Calculated properties

r²SCAN predicts that tetragonal Zr2VPd [P4/mmm, No. 123] has a volume of 19 Å³ per atom.